Computed values

formula, system, functional, remark, result
"amorphous mixed oxide of indium, gallium and zinc in the atomic proportions 3:1:2", "In atom (bonded to 5 O at 2.07 to 2.41 Å), defect-free, quenched sample 4", r²SCAN, "such values missed their lab check, which had only other elements; a learned potential made the glass; the sign means little, as η is near 1", quadrupole coupling C_Q of ¹¹⁵In -268 MHz; field-gradient asymmetry η 0.96
In2O3 with an amorphous structure, "In atom (bonded to 6 O at 2.09 to 2.60 Å), defect-free, quenched sample 4", r²SCAN, "such values missed their lab check, which had only other elements; a learned potential made the glass", quadrupole coupling C_Q of ¹¹⁵In 164 MHz; field-gradient asymmetry η 0.84
amorphous InGaZnO4 of low density (5.53 g/cm³), "In atom (bonded to 6 O; 3.75 Å from the defect) at an O vacancy holding one H (charge -1; as H on metal; the missing O was bonded to 2 In and 1 Zn; nearest metals Zn at 1.7 Å, In at 1.7 Å, In at 2.3 Å, Zn at 3.2 Å and In at 3.3 Å)", r²SCAN, "such values missed their lab check, which had only other elements; a learned potential made the glass; metals trap two of the electrons, and in HSE06 such forms are almost never as stable as charge +1", quadrupole coupling C_Q of ¹¹⁵In 224 MHz; field-gradient asymmetry η 0.76
amorphous InGaO_x (In/Ga = 1/1), "In atom (bonded to 6 O at 2.10 to 2.38 Å), defect-free, quenched sample 3", LAK on r2SCAN geometries, "such values missed their lab check, which had only other elements; a learned potential made the glass", quadrupole coupling C_Q of ¹¹⁵In -189 MHz
"amorphous mixed oxide of indium, gallium and zinc in the atomic proportions 1:3:6", "In atom (bonded to 5 O; 2.71 Å from the defect) at interstitial H (charge -1; as H on metal; nearest metals Ga at 1.6 Å, Zn at 2.1 Å, In at 2.7 Å, Zn at 3.2 Å and Ga at 3.3 Å)", r²SCAN, "such values missed their lab check, which had only other elements; a learned potential made the glass; usually not the lowest form at this charge; includes a lasting rearrangement of the glass", quadrupole coupling C_Q of ¹¹⁵In -246 MHz; field-gradient asymmetry η 0.89
"amorphous mixed oxide of indium, gallium and zinc in the atomic proportions 2:1:1", "In atom (bonded to 6 O; 3.83 Å from the defect) at an O vacancy (charge +2; the missing O was bonded to 1 In, 1 Ga and 2 Zn; nearest metals Zn at 1.9 Å, Ga at 2.0 Å, In at 2.0 Å, Zn at 2.7 Å and Zn at 3.7 Å)", HSE06 on r2SCAN geometries, "such values missed their lab check, which had only other elements; a learned potential made the glass; includes a lasting rearrangement of the glass", quadrupole coupling C_Q of ¹¹⁵In 179 MHz
"amorphous mixed oxide of indium, gallium and zinc in the atomic proportions 2:1:2", "In atom (bonded to 6 O at 2.08 to 2.45 Å), defect-free, quenched sample 1", HSE06 on r2SCAN geometries, "such values missed their lab check, which had only other elements; a learned potential made the glass", quadrupole coupling C_Q of ¹¹⁵In 210 MHz
"amorphous mixed oxide of indium, gallium and zinc in the atomic proportions 2:2:1", "In atom (bonded to 6 O; 2.79 Å from the defect) at interstitial H (charge -1; as H on metal; nearest metals In at 1.9 Å, In at 2.0 Å, In at 2.8 Å, In at 3.1 Å and In at 3.4 Å)", r²SCAN, "such values missed their lab check, which had only other elements; a learned potential made the glass; usually not the lowest form at this charge", quadrupole coupling C_Q of ¹¹⁵In 99 MHz; field-gradient asymmetry η 0.83
"amorphous mixed oxide of indium, gallium and zinc in the atomic proportions 3:1:1", "In atom (bonded to 5 O; 3.83 Å from the defect) at an O vacancy holding one H (charge +1; as H on metal; the missing O was bonded to 2 In, 1 Ga and 1 Zn; nearest metals Ga at 1.9 Å, In at 2.4 Å, In at 2.5 Å, Zn at 2.6 Å and In at 3.4 Å)", HSE06 on r2SCAN geometries, "such values missed their lab check, which had only other elements; a learned potential made the glass", quadrupole coupling C_Q of ¹¹⁵In -286 MHz
"amorphous mixed oxide of indium, gallium and zinc in the atomic proportions 1:1:2", "In atom (with a share of the trapped electrons; neighbours O at 2.09, 2.12 and 2.28 Å; nearest metal Zn at 2.53 Å; 2.9 Å from the defect) at interstitial H (charge -1; as a hydroxyl; nearest metals Zn at 2.6 Å, Zn at 2.6 Å, Ga at 2.6 Å, Ga at 2.6 Å and In at 2.9 Å)", LAK on r2SCAN geometries, "such values missed their lab check, which had only other elements; a learned potential made the glass; metals trap two of the electrons, and in HSE06 such forms are almost never as stable as charge +1; includes a lasting rearrangement of the glass", quadrupole coupling C_Q of ¹¹⁵In -404 MHz; field-gradient asymmetry η 0.80
amorphous In-Zn oxide (In:Zn = 1:1), "In atom (bonded to 5 O at 2.05 to 2.57 Å), defect-free, quenched sample 2", r2SCAN with semicore states, "such values missed their lab check, which had only other elements; a learned potential made the glass", quadrupole coupling C_Q of ¹¹⁵In 262 MHz
"amorphous mixed oxide of indium, gallium and zinc in the atomic proportions 5:1:3", "In atom (bonded to 5 O; to 6 O without the defect; 2.51 Å from the defect) at an O vacancy holding one H (charge +1; as H on metal; the missing O was bonded to 3 In and 1 Zn; nearest metals In at 2.0 Å, In at 2.4 Å, In at 2.5 Å, Zn at 2.9 Å and In at 3.4 Å)", HSE06 on r2SCAN geometries, "such values missed their lab check, which had only other elements; a learned potential made the glass; the structure isn't a minimum in HSE06", quadrupole coupling C_Q of ¹¹⁵In -101 MHz
"amorphous mixed oxide of indium, gallium and zinc in the atomic proportions 4:1:1", "In atom (neighbours O at 2.05, 2.05, 2.23 and 2.32 Å; H at 1.86 Å; nearest metal In at 3.14 Å; 1.86 Å from the defect) at an O vacancy holding two H (charge +2; as one H on metal and a hydroxyl; the missing O was bonded to 4 In; nearest metals In at 2.1 Å, In at 2.2 Å, In at 2.3 Å, In at 2.7 Å and In at 3.6 Å)", HSE06 on r2SCAN geometries, "such values missed their lab check, which had only other elements; a learned potential made the glass; includes a lasting rearrangement of the glass", quadrupole coupling C_Q of ¹¹⁵In -296 MHz; field-gradient asymmetry η 0.42
amorphous In-Ga-Zn oxide (In:Ga:Zn = 5:1:6), "In atom (bonded to 5 O at 2.08 to 2.29 Å) (the lower in coupling of 2 such), defect-free, quenched sample 1", HSE06 on r2SCAN geometries, "such values missed their lab check, which had only other elements; a learned potential made the glass", quadrupole coupling C_Q of ¹¹⁵In -193 MHz
amorphous In-Zn oxide (In:Zn = 1:5), "In atom (bonded to 4 O and 1 H; to 5 O without the defect; 1.94 Å from the defect) at an O vacancy holding two H (charge 0; as two H on metals; the missing O was bonded to 1 In and 3 Zn; nearest metals Zn at 2.0 Å, Zn at 2.1 Å, In at 2.4 Å, Zn at 2.6 Å and Zn at 2.6 Å)", r²SCAN, "such values missed their lab check, which had only other elements; a learned potential made the glass", quadrupole coupling C_Q of ¹¹⁵In 174 MHz; field-gradient asymmetry η 0.77
"amorphous mixed oxide of indium, gallium and zinc in the atomic proportions 2:1:3", "In atom (bonded to 5 O; 3.13 Å from the defect) at an O vacancy holding one H (charge +1; as H on metal; the missing O was bonded to 1 In and 2 Zn; nearest metals Zn at 2.0 Å, Zn at 2.2 Å, In at 2.5 Å, Zn at 3.0 Å and In at 3.1 Å)", r²SCAN, "such values missed their lab check, which had only other elements; a learned potential made the glass", quadrupole coupling C_Q of ¹¹⁵In -281 MHz; field-gradient asymmetry η 0.75
"amorphous mixed oxide of indium, gallium and zinc in the atomic proportions 4:2:3", "In atom (bonded to 5 O at 2.12 to 2.16 Å) (the higher in coupling of 2 such), defect-free, quenched sample 6", LAK on r2SCAN geometries, "such values missed their lab check, which had only other elements; a learned potential made the glass", quadrupole coupling C_Q of ¹¹⁵In 247 MHz
amorphous InZnO_x (In/Zn = 2/1), "In atom (bonded to 5 O at 2.07 to 2.24 Å), defect-free, quenched sample 1", r²SCAN, "such values missed their lab check, which had only other elements; a learned potential made the glass", quadrupole coupling C_Q of ¹¹⁵In -297 MHz; field-gradient asymmetry η 0.77
amorphous InGaO_x (In/Ga = 1/2), "In atom (bonded to 6 O; 2.12 Å from the defect) at an O vacancy (charge +2; the missing O was bonded to 1 In and 2 Ga; nearest metals Ga at 2.1 Å, In at 2.1 Å, Ga at 2.2 Å, Ga at 2.6 Å and Ga at 3.4 Å)", HSE06 on r2SCAN geometries, "such values missed their lab check, which had only other elements; a learned potential made the glass; includes a lasting rearrangement of the glass", quadrupole coupling C_Q of ¹¹⁵In -116 MHz
amorphous InGaO_x (In/Ga = 3/1), "In atom (bonded to 6 O at 2.08 to 2.53 Å), defect-free, quenched sample 1", LAK on r2SCAN geometries, "such values missed their lab check, which had only other elements; a learned potential made the glass", quadrupole coupling C_Q of ¹¹⁵In 269 MHz
amorphous In-Ga-Zn oxide (In:Ga:Zn = 1:1:4), "In atom (bonded to 5 O; 3.44 Å from the defect) at an O vacancy (charge 0; the missing O was bonded to 4 Zn; nearest metals Zn at 1.7 Å, Zn at 1.9 Å, Zn at 1.9 Å, Zn at 3.0 Å and In at 3.4 Å)", r²SCAN, "such values missed their lab check, which had only other elements; a learned potential made the glass", quadrupole coupling C_Q of ¹¹⁵In 208 MHz; field-gradient asymmetry η 0.74